Within r²SCAN+U, Cu3MnRh4O9 (No. 187) is found to have a ΔH_f of -1.0 eV atom⁻¹.
Within HSE06, LaRhSe (No. 198) is found to have a computed band gap of 0.6 eV.
Within r²SCAN+rVV10, ZnGe2P2 (No. 164) is found to have a ΔH_f of 0.1 eV atom⁻¹.
Within r2SCAN, the (110) surface of Ti2W3Pt (P4/mmm) is found to have a surface energy per unit area of 2.7 J/m².
a Nb2Fe(10-10) slab (No. 164) was studied in r2SCAN, where its work function equals 3.9 eV.
Within r²SCAN+rVV10, Te2Se2O3 (No. 190) is found to have a mass density of 5.03 g/cc, an E_compound − E_competing phases of 184 meV atom⁻¹ and an atomization energy per atom of 3.25 eV atom⁻¹.
GeTcO4 (P2/c) was studied in r2SCAN (remark: not an altermagnet), where its spin polarisation of the current along its most favourable direction equals 0.00 %, its maximal altermagnetic spin-splitting energy equals 0.00 eV and its mean altermagnetic band splitting equals 0.000 eV.
Within r2SCAN, KWN2 (I-42d) is found to have a mass density of 5.61 g/cc, an E_compound − E_competing phases of 64 meV atom⁻¹ and a Fermi-level density of states of 0.44 per eV per atom.
TiGe3 (P21/m) was studied in r2SCAN, where its average volume per atom equals 19 Å3/atom.
NdYSc2O6 (Pm) was studied in r2SCAN, where its average volume per atom equals 13 Å3/atom.
Mn6CrO7 (No. 12) was studied in r²SCAN+U, where its average volume per atom equals 11 Å3/atom.
LaWO5 (No. 65) was studied in r²SCAN+rVV10, where its ΔH_f equals -2.6 eV atom⁻¹.
Within r2SCAN, Nb2Mn4Ga3C3 (Cmcm) is found to have a bulk elastic modulus of 136 GPa.
Co8Si (No. 139) was studied in r2SCAN, where its average volume per atom equals 11 Å3/atom.
NaBiSn2Te4 (No. 123) was studied in r²SCAN+rVV10, where its net magnetic moment μ equals 0.0 μB per atom.
HfNbCu2 (No. 221) was studied in r2SCAN, where its net magnetic moment μ equals 0.0 μB per atom.